Simulation summary

When Fr2RbCeCl6 (#225) is calculated with HSE, the maximum absolute local magnetic moment on Ce (atomic-sphere integration) is 0.98 Bohr magnetons.
We ran HSE on Ca3Fe6Sn2O16 (#6) and found that its maximum absolute local magnetic moment on Fe (atomic-sphere integration) is 4.03 Bohr magnetons and its maximum absolute local magnetic moment on O (atomic-sphere integration) is 0.31 Bohr magnetons.
When La2OsO5 (#87) is calculated with HSE, the maximum absolute local magnetic moment on Os (atomic-sphere integration) is 0.66 Bohr magnetons.
We ran HSE on KTlRhF6 (P312) and found that its maximum absolute local magnetic moment on Rh (atomic-sphere integration) is 0.20 Bohr magnetons and its maximum absolute local magnetic moment on Tl (atomic-sphere integration) is 0.18 Bohr magnetons.
We ran HSE on PbCrNbO6 (#163) and found that its maximum absolute local magnetic moment on Cr (atomic-sphere integration) is 2.40 Bohr magnetons.
When ScNi4Bi (F-43m) is calculated with HSE, the maximum absolute local magnetic moment on Ni (atomic-sphere integration) is 0.64 Bohr magnetons and the maximum absolute local magnetic moment on Sc (atomic-sphere integration) is 0.17 Bohr magnetons.
We ran HSE on RaLaFeO4 (#107) and found that its maximum absolute local magnetic moment on Fe (atomic-sphere integration) is 3.84 Bohr magnetons and its maximum absolute local magnetic moment on O (atomic-sphere integration) is 0.19 Bohr magnetons.
When Sr4Fe3MoO12 (P4/mmm) is calculated with HSE, the maximum absolute local magnetic moment on Fe (atomic-sphere integration) is 4.02 Bohr magnetons and the maximum absolute local magnetic moment on O (atomic-sphere integration) is 0.11 Bohr magnetons.